Compound & Space group & Case & Functional & Remark & Result \\
\hline
Cu$_{2}$TeS$_{3}$ & Cc, No. 9 & - & r²SCAN & signs depend on the cell's orientation & piezoelectric constant e$_{11}$ -0.01 C m⁻²; piezoelectric constant e$_{12}$ 0.01 C m⁻²; piezoelectric constant e$_{13}$ -0.15 C m⁻²; piezoelectric constant e$_{15}$ 0.12 C m⁻²; piezoelectric constant e$_{24}$ 0.12 C m⁻²; piezoelectric constant e$_{26}$ 0.03 C m⁻² \\
K$_{3}$PdH$_{5}$ & P4/mbm, No. 127 & - & r²SCAN & - & ν of the strongest IR band 1554 cm⁻¹; integrated molar absorption coefficient of the strongest IR band 2166 km/mol; total IR intensity 8097 km/mol; largest ω$_{LO}$ among the polar modes 1630 cm⁻¹ \\
HfTeSe & C2/m, No. 12 & at 300 K & r²SCAN+rVV10 & - & frequency at 50% cumulative lattice thermal conductivity for 100 nm grains 48 cm⁻¹; frequency at 90% cumulative lattice thermal conductivity for 100 nm grains 108 cm⁻¹ \\
YInWO$_{6}$ & P4$_{2}$nm, No. 102 & p-type conduction & r²SCAN with spin–orbit coupling & - & thermopower S with 1e+18 carriers/cm³ at 600 K 694 uV/K; thermopower S with 1e+19 carriers/cm³ at 600 K 496 uV/K; thermopower S with 1e+20 carriers/cm³ at 600 K 300 uV/K; thermopower S with 1e+21 carriers/cm³ at 600 K 124 uV/K \\
Ga4GeSb2Se & I-42m & - & HSE06 with spin–orbit coupling & - & undoped thermopower at 300 K with ∇T along a -550 uV/K; undoped thermopower at 600 K with ∇T along a -306 uV/K; undoped thermopower at 900 K with ∇T along a -214 uV/K; undoped c-axis Seebeck coefficient at 300 K -640 uV/K; undoped c-axis Seebeck coefficient at 600 K -315 uV/K; undoped c-axis Seebeck coefficient at 900 K -211 uV/K \\
Ba$_{2}$MgBi$_{2}$ & Cmc2$_{1}$, No. 36 & - & r²SCAN+rVV10 & - & one-dimensional r.m.s. amplitude of vibration of barium atoms at 298 K 0.128 Å; one-dimensional r.m.s. amplitude of vibration of magnesium atoms at 298 K 0.128 Å; one-dimensional r.m.s. amplitude of vibration of bismuth atoms at 298 K 0.117 Å \\
Mg$_{3}$BN$_{3}$ & P4/mmm, No. 123 & at 600 K & r²SCAN & - & cubic anharmonic force as a percentage of the harmonic force at classical thermal displacements 22; percent of heat-carrying phonon scattering due to four-phonon processes 24; tunnelling contribution as a percentage of thermal conductivity 10 \\
LaAu3In4 & P4/mmm & - & PBEsol with spin–orbit coupling & - & superconducting critical temperature T$_{c}$ at μ* = 0.10 0.82 K; superconducting critical temperature T$_{c}$ at μ* = 0.16 0.24 K \\
Cu$_{3}$TaSe$_{2}$S$_{2}$ & Cmm2, No. 35 & p-type conduction & HSE06 with spin–orbit coupling & - & thermopower S with 1e+18 carriers/cm³ at 300 K 460 uV/K; thermopower S with 1e+19 carriers/cm³ at 300 K 271 uV/K; thermopower S with 1e+20 carriers/cm³ at 300 K 143 uV/K; thermopower S with 1e+21 carriers/cm³ at 300 K 70 uV/K \\
HgZn$_{2}$S$_{3}$ & Fdd2, No. 43 & - & r²SCAN with spin–orbit coupling & - & undoped thermopower at 900 K with ∇T along a -477 uV/K; undoped b-axis Seebeck coefficient at 900 K -590 uV/K; undoped c-axis Seebeck coefficient at 900 K -497 uV/K \\
FePO$_{4}$·H$_{2}$O & C2/c, No. 15 & - & r²SCAN+U & without LO-TO splitting & top zone-centre optical mode 2918 cm⁻¹ \\
SrBi$_{5}$O$_{9}$ & P1, No. 1 & - & r²SCAN+rVV10 and HSE06 & signs depend on the cell's orientation & piezoelectric constant e$_{31}$ 0.77 C m⁻²; piezoelectric constant e$_{32}$ 1.34 C m⁻²; piezoelectric constant e$_{33}$ 0.94 C m⁻²; piezoelectric constant e$_{34}$ 0.01 C m⁻²; piezoelectric constant e$_{35}$ 0.02 C m⁻²; piezoelectric constant e$_{36}$ -0.09 C m⁻² \\
CaPdF$_{6}$ & P-31c, No. 163 & at 300 K & r²SCAN & - & upper cut-off frequency enclosing 50% of the integrated spectral thermal conductivity κ(ω) 42 cm⁻¹; upper cut-off frequency enclosing 90% of the integrated spectral thermal conductivity κ(ω) 236 cm⁻¹ \\
Ag$_{2}$Pd(SO$_{4}$)$_{2}$ & P-1, No. 2 & - & HSE06 & - & ε$_{∞}$ 3.09; optical index n 1.76; refractive index anisotropy (Δn) 0.219; sub-bandgap reflectance 0.076; α$_{e}$ 18.1 Å³ per formula unit \\
Rh2O3 & Pbcn & - & r²SCAN & - & average LO phonon energy 51 meV \\
RbNaTiO$_{3}$ & C2/c, No. 15 & p-type conduction & HSE06 with spin–orbit coupling & - & thermopower S with 1e+18 carriers/cm³ at 900 K 880 uV/K; thermopower S with 1e+19 carriers/cm³ at 900 K 682 uV/K; thermopower S with 1e+20 carriers/cm³ at 900 K 483 uV/K; thermopower S with 1e+21 carriers/cm³ at 900 K 287 uV/K \\
LiGdCl$_{4}$ & I4$_{1}$/a, No. 88 & - & r²SCAN & - & F$_{vib}$(50 K) 32 meV/atom; F$_{vib}$(100 K) 28 meV/atom; F$_{vib}$(200 K) 9 meV/atom; F$_{vib}$(298 K) -21 meV/atom; F$_{vib}$(600 K) -155 meV/atom; F$_{vib}$(1000 K) -392 meV/atom \\
La6MnSn2S14 & P3 & at 300 K & r²SCAN & - & cubic anharmonic force as a percentage of the harmonic force at classical thermal displacements 18; percent of heat-carrying phonon scattering due to four-phonon processes 6; tunnelling contribution as a percentage of thermal conductivity 16 \\
Gd$_{2}$W$_{2}$O$_{9}$ & P2$_{1}$/c, No. 14 & at 600 K & r²SCAN & - & heat-carrier mean free path (median) 9.6 nm; median group velocity of heat-carrying phonons 2.3 km s⁻¹; median lifetime of the phonons responsible for heat conduction 4.1 ps \\
Sr$_{2}$YOsO$_{6}$ & P2$_{1}$/c, No. 14 & at 600 K & r²SCAN & - & heat-carrier mean free path (median) 12 nm; median group velocity of heat-carrying phonons 2.9 km s⁻¹; median lifetime of the phonons responsible for heat conduction 4.1 ps \\
Zr$_{2}$Se$_{3}$S & Pmn2$_{1}$, No. 31 & - & r²SCAN+rVV10 and r²SCAN & - & ν of the strongest IR band 121 cm⁻¹; integrated molar absorption coefficient of the strongest IR band 1515 km/mol; total IR intensity 3956 km/mol; largest ω$_{LO}$ among the polar modes 311 cm⁻¹ \\
CaTi(BO$_{3}$)$_{2}$ & R-3, No. 148 & - & r²SCAN & - & largest ω$_{LO}$ among the polar modes 1398 cm⁻¹ \\
BaSrAuP & F-43m, No. 216 & electron carriers & HSE06 with spin–orbit coupling & - & maximum S²σ/τ at 300 K 20 ×10¹⁰ W/(m K² s); maximum S²σ/τ at 600 K 54 ×10¹⁰ W/(m K² s); maximum S²σ/τ at 900 K 93 ×10¹⁰ W/(m K² s) \\
La$_{4}$CuO$_{7}$ & C2/m, No. 12 & - & r²SCAN & - & centroid of the La-projected phonon DOS 139 cm⁻¹; centroid of the Cu-projected phonon DOS 214 cm⁻¹; centroid of the O-projected phonon DOS 348 cm⁻¹ \\
MgZr4O9 & C2/m & at 300 K & r²SCAN & - & frequency at 50% cumulative lattice thermal conductivity for 100 nm grains 104 cm⁻¹; frequency at 90% cumulative lattice thermal conductivity for 100 nm grains 227 cm⁻¹ \\
monoclinic Li₂ZnGeS₄ & Pc, #7 & - & r²SCAN & - & max. EO coefficient r$_{ij}$ 1.87 pm/V; largest product of the cubed refractive index and the Pockels coefficient 18.7 pm/V; maximum n³r/ε with ε along the applied field 2.52 pm/V \\
Mg$_{2}$CdZnO$_{4}$ & I-42m, No. 121 & at 300 K & r²SCAN & - & a-axis lattice thermal conductivity of a single 100 nm grain 14 W m-1 K-1; lattice thermal conductivity along the b axis within a single 100 nm grain 14 W m-1 K-1; lattice contribution to the thermal conductivity along c within one grain of size 100 nm 6.7 W m-1 K-1 \\
ScCl$_{3}$ & R-3, No. 148 & p-type conduction & HSE06 with spin–orbit coupling & - & thermopower S with 1e+18 carriers/cm³ at 900 K 777 uV/K; thermopower S with 1e+19 carriers/cm³ at 900 K 579 uV/K; thermopower S with 1e+20 carriers/cm³ at 900 K 382 uV/K; thermopower S with 1e+21 carriers/cm³ at 900 K 198 uV/K \\
AgAuS$_{4}$ & P2/c, No. 13 & at 600 K & r²SCAN & - & κ$_{lat}$ 1.0 W m-1 K-1; lattice thermal conductivity κ$_{pure}$ of isotopically pure material 1.0 W m-1 K-1; phonon thermal conductivity for a grain size of 100 nm 0.79 W m-1 K-1; phonon thermal diffusivity 0.52 mm²/s; constant-volume heat capacity 1.93 MJ/(m³ K); heat-capacity-weighted anharmonic phonon linewidth as a percentage of frequency 7.0 \\
InSbO$_{4}$ & P2$_{1}$/c, No. 14 & electron carriers & HSE06 with spin–orbit coupling & - & maximum S²σ/τ at 300 K 2.1 ×10¹⁰ W/(m K² s); maximum S²σ/τ at 600 K 5.7 ×10¹⁰ W/(m K² s); maximum S²σ/τ at 900 K 10 ×10¹⁰ W/(m K² s) \\
SrGaPO & P6$_{3}$mc, No. 186 & - & r²SCAN & - & average on-site force constant of Sr 116 N/m; average on-site force constant of Ga 195 N/m; average on-site force constant of P 148 N/m; average on-site force constant of O 168 N/m \\
La$_{4}$Te$_{3}$S$_{4}$ & C2/m, No. 12 & p-type conduction & r²SCAN with spin–orbit coupling & - & thermopower S with 1e+18 carriers/cm³ at 900 K 744 uV/K; thermopower S with 1e+19 carriers/cm³ at 900 K 545 uV/K; thermopower S with 1e+20 carriers/cm³ at 900 K 347 uV/K; thermopower S with 1e+21 carriers/cm³ at 900 K 147 uV/K \\